crystal & system & theory & remark & sulfur partial atomic charge (IAO scheme, ground state) [e] \\
\hline
single-layer WS2 with an amorphous HfO2 overlayer & S atom (bonded to 3 W at 2.36 to 2.37 Å; 3.2 Å from the defect's centre; 1.4 Å into the monolayer WS2 from the other interface) at an S vacancy (charge 0; 1.5 Å into the monolayer WS2 from the interface) in a stack & HSE06 on HSE06+D3(BJ) geometries & one small model of the interface & -0.14 \\